Calculated properties

crystal & case & method & remark & result \\
\hline
amorphous multicomponent oxide with In, Ga and Zn cations in a mole ratio of 1:4:1 & O atom (bonded to 2 Ga and 1 Zn; 3.09 Å from the defect) at an O vacancy holding two H (charge 0; as two H on metals; the missing O was bonded to 1 In, 1 Ga and 2 Zn; nearest metals Zn at 1.9 Å, Zn at 2.0 Å, In at 2.2 Å, Ga at 2.3 Å and Ga at 3.6 Å) & HSE06 on r2SCAN geometries & such values missed their lab check; a learned potential made the glass; includes a lasting rearrangement of the glass & quadrupole coupling C_Q of ¹⁷O 3.92 MHz \\
Al(CH$_3$CH(CH$_2$)CH$_3$)2(acac)* → Al(CH$_3$CH(CH$_2$)CH$_3$)2* + acac* on the Al/Ru-terminated RuAl(110) surface & acac: acetylacetonate & rev-vdW-DF2 & this method puts whole depositions too far uphill & reaction energy (each species adsorbed separately) 0.26 eV \\
CO adsorbed on α-cristobalite SiO2(101) with 4.9 OCH3 per nm² & coverage 0.61 per nm², reacted: C2H3O (with CH3 from the surface, on O) & HSE06-D3//r2SCAN+rVV10 & not checked against measurements; other products may be lower & reactive adsorption energy from the gas (negative if exothermic) -1.55 eV \\
amorphous gallium-zinc oxide (1:5 Ga:Zn) & Zn atom (bonded to 4 O; 3.51 Å from the defect) at interstitial H (charge +1; as a hydroxyl; nearest metals Zn at 2.4 Å, Zn at 2.4 Å, Zn at 2.5 Å, Zn at 2.6 Å and Zn at 2.8 Å) & r²SCAN & such values missed their lab check; a learned potential made the glass; includes a lasting rearrangement of the glass & quadrupole coupling C_Q of ⁶⁷Zn -22.6 MHz; field-gradient asymmetry η 0.17 \\